Computed values

At the r2SCAN+SOC level, a (0001)-oriented surface of Mo3InS3 in P6_3/m (d_slab = 4.4 Å) shows a WF of 4.57 eV.
At the WC level, MgZrTiO5 in C2/m (remark: doubtful: it includes the strain energy of another functional's geometry) shows a formation energy per atom of -3.17 eV atom⁻¹.
According to HSEsol, the (10-10) surface of BaIrO3 in P63mc (19.8 Å film) has a density of states N(E) averaged over approximately E_F ± 0.2 eV of 0.305 states/eV per atom.
According to N12, a film with its surfaces parallel to the (010) planes of HfCo6Zn5 (t_film ≈ 12 Å, surface ∥ parent {110}_cubic, outermost Zn → In) (remark: doubtful) has a highest spin magnetic moment among all atomic sites of 0.002 μB.
At the BEEF-vdW level, Pd substituting for Ti in alpha-Ti in P63/mmc (1 in 36) shows a substitutional energy of -0.75 eV.
According to PBEsol, a film with its surfaces parallel to the (0001) planes of CrPd3Cu3 (approximately 11 Å thick, indexed in the unit cell of the ordered structure) (remark: not the ground state) has a magnetic moment of 0.55 Bohr magnetons per atom.
At the HISS level, Ga4AlBN4Bi2 in Cm shows a density of states N(E) averaged over approximately E_F ± 0.4 eV of 0.141 states/eV per atom.
At the revTPSS level, an atomically thin sheet of PoHgSe2 in C2/m (4 monolayers) shows an effective mass of electrons of 0.29 m₀.
According to HSE06, a (10-10)-oriented surface of Y3Ni2CuAl3 in P-62m (d_slab = 6.0 Å) has a WF of 2.77 eV.
According to r2SCAN, neutral Al on the Ir site in Ti3Ir2NiInAl2 in Amm2 (27-atom cell, μ_i = μ_i(pure element)) has a defect formation energy of 1.68 eV.
According to r2SCAN, a neutral Ta vacancy (next to 1 Al and 13 Ta) in Ta8Al in I4/mmm (cell size N_atoms = 27) has an average nearest-neighbor outward relaxation at the defect site of -0.028 Å and a maximum host-atom displacement of 0.205 Å.
According to WC, a (110)-oriented surface of Ag3Cu7 in Pmmm (d_slab = 4.0 Å) (remark: doubtful) has a density of states N(E) averaged over approximately E_F ± 0.2 eV of 0.266 states/eV per atom.
According to r2SCAN+D3(BJ), ScSb3Se4S2 in Pm has a calculated bandgap of 0.74 eV.
At the r2SCAN+D3(BJ)-ATM+SOC level, IrPt3Ge4 in Pm shows a density of states N(E) averaged over approximately E_F ± 0.4 eV of 0.261 states/eV per atom.
At the r2SCAN level, an As substitutional on Ta in WC-type tantalum nitride (substituted fraction x = 1/18) shows a density of states N(E) averaged over approximately E_F ± 0.4 eV of 0.095 states/eV per atom.
At the r2SCAN+SOC level, Ca3Al4Sn2 in P31m shows a density of states N(E) averaged over approximately E_F ± 0.4 eV of 0.313 states/eV per atom.